Simulation summary

strontium fluoride in No. 225, fluorite structure, uniaxial tension along [100], all other stress components relaxed
functional: r2SCAN
remark: past the first instability in r2SCAN
lateral strain in the [010] direction at 17.5% elongation: -3.5 %
lateral strain in the [010] direction at 20% elongation: -3.8 %
lateral strain in the [010] direction at 22.5% elongation: -4.0 %
lateral strain in the [010] direction at 25% elongation: -4.0 %
lateral strain in the [010] direction at 27.5% elongation: -4.1 %
lateral strain in the [010] direction at 30% elongation: -4.1 %

Ti2N in P42/mnm, anti-rutile-type structure, in tension along [100], other stresses relaxed
functional: r2SCAN
transverse strain perpendicular to the loading direction and to [010] at 1% tensile strain: -0.1 %
transverse strain perpendicular to the loading direction and to [010] at 2.5% tensile strain: -0.3 %
transverse strain perpendicular to the loading direction and to [010] at 5% tensile strain: -0.8 %
transverse strain perpendicular to the loading direction and to [010] at 7.5% tensile strain: -1.2 %
transverse strain perpendicular to the loading direction and to [010] at 10% tensile strain: -1.7 %
transverse strain perpendicular to the loading direction and to [010] at 12.5% tensile strain: -2.1 %